crystal & symmetry & functional & result \\
\hline
rutile osmium dioxide & - & r2SCAN & maximum local magnetic moment 0.49 μB; magnetization 0.00 T; magnitude of the spin polarization at the Fermi level 0.00 %; energy gain of the FM state over the most stable alternative spin configuration -7 meV per magnetic atom \\
rhombohedral ZnNi$_4$O$_5$ (zinc nickel oxide) & R-3m & r2SCAN+U & maximum local magnetic moment 1.67 μB; magnetization 0.00 T; energy gain of the FM state over the most stable alternative spin configuration -83.6 meV per magnetic atom \\
tetragonal Ca$_2$NiCoN$_2$ (calcium nickel cobalt nitride) & P4$_2$/mnm & r2SCAN & maximum local magnetic moment 1.22 μB; magnetization 0.13 T; magnitude of the spin polarization at the Fermi level 99 %; energy gain of the FM state over the most stable alternative spin configuration 16.6 meV per magnetic atom \\
orthorhombic RaCr$_2$VO$_6$ (radium chromium vanadium oxide) & Cmcm & r2SCAN+U & maximum local magnetic moment 2.40 μB; magnetization 0.00 T; energy gain of the FM state over the most stable alternative spin configuration -20.1 meV per magnetic atom \\